[HSE06-D3(BJ)//r2SCAN+rVV10] amorphous SiO2 surface with 4.1 F atoms per nm², inhibitor layer of aniline (bound by aniline + F* → C6H6N* + HF), simulation cell cross-section 1.45 nm² (remark: r2SCAN+rVV10 missed its lab check on layers' densities and losses; one patch of a glass that a learned potential made; the slab has a lower form; this layer may not form): reaction energy per added molecule from 0 to 0.7 per nm² = 0.43 eV, reaction energy per added molecule from 0.7 to 1.4 per nm² = 0.11 eV, reaction energy per added molecule from 1.4 to 2.1 per nm² = 0.34 eV, reaction energy per added molecule from 2.1 to 2.8 per nm² = 0.41 eV
[DD-PBE0] low-density amorphous InGaZnO4 (mass density 4.75 g/cm³) containing an H_i defect, EF − E_CBM = 0, Δμ = 0 with respect to ½H2 (remark: a learned potential made the glass; not checked against measurements): std. dev. over samples of E_f at the most stable site, charge +1 = 0.17 eV, between-sample standard deviation of the formation energy at the energetically most favorable site for charge -1, with the -1 state restricted to the hydride = 0.15 eV